Simulation summary

## an intermediate of the gas-phase ligand exchange TaBr5 + TiCl4 → TaBr4Cl + TiBrCl3, singlet, with both the old and the new bonds
ωB97X-D3(BJ) results
d(Ta–Br) for the bond broken by the reaction: 2.59 angstrom
Ta-Br MBO (bond broken on reaction): 0.71
d(Ti–Cl) for the bond broken by the reaction: 2.55 angstrom
Ti-Cl MBO (bond broken on reaction): 0.49
r_Ta–Cl (bond formed during the reaction): 2.45 angstrom
bond order (Mayer) of the Ta–Cl bond formed on going from reactants to products: 0.73

## NH₃(ads) → NH₂(ads) + H(ads) on Mo(321) at a CH₂CHCH₂ precoverage of 2.7 nm⁻², 1.11 nm² of surface per periodic cell
rev-vdW-DF2 results
remark: this method missed its lab check on clean surfaces' barriers; any barrier to entering the layer is left out
TS energy vs. gas-phase reactant: -0.25 eV